Calculated properties

(100)-oriented Cs<sub>2</sub>PtH<sub>4</sub> surface in P4<sub>2</sub>/mnm, #136, t<sub>film</sub> = 15.2 Å by DFT-LDA => VBM depth below vacuum 4.47 eV
tetragonal YSi3 in I4/mmm, no. 139, Mn substitutional on Y (17-fold site), 1/8 substitution by GGA-PBEsol => substitutional energy 3.23 eV
(100)-oriented SrMg<sub>2</sub>In<sub>6</sub> surface in Immm, #71, t<sub>film</sub> = 4.4 Å by MACE-MPA-0 (machine-learned potential) => surface energy σ 0.51 J/m2
LaCuZnGa<sub>2</sub> in I-4m2, #119, Co at the Cu position (Co<sub>Cu</sub>), 1 out of 5 by GGA-PBEsol => substitutional energy 0.50 eV